First-principles data

Mn5Ir(131) surface [Cmmm] by DFT (r2SCAN) -> work function 4.65 eV
face-centered cubic Al(311) surface by DFT (r2SCAN) -> work function 4.26 eV [experiment: Al (fcc, Fm-3m): work function 4.2 eV (photoelectric)]
CoNiSi(100) surface [Pnma] by DFT (r2SCAN) -> work function 4.41 eV
Ti2Ta3W(011) surface [P-1] by DFT (r2SCAN) -> work function 3.51 eV